Within PBEsol, Cd substituting for Zn (site 1 of 3) in SrZn11 (I41/amd) (1 in 22) is found to have an average DOS within approximately ±0.4 eV of the Fermi level of 0.195 states/eV per atom.
Within r2SCAN, an iridium-on-germanium substitution (IrGe) in Bi2Ge3O9 (P6_3/m) (1 in 6) is found to have a M_tot per cell of 1 μB and a largest atomic spin magnetic moment of 0.428 μB.